Computed values

r²SCAN gives CrV3Si8 [C222] (no spin) a bulk modulus of 191 GPa.